Computed values

1. three-reactant thermal ALD of rhodium on the Rh(111) facet, with a [RhCl(PF3)2]2 dose, then an O2 dose, then a H2 dose, doses: 10 Pa for 2 s then 100 Pa for 10 s then 100 Pa for 10 s, with 5 s purges: a mean-field microkinetic model on RPBE//rev-vdW-DF2 (worse than guessing on published processes) (remark: this model missed its lab check; near this end, the outcome rests on a by-product's vapour pressure, which is very unsure) T_max of the ALD window (temperature scan from 50 to 400 °C) 325 °C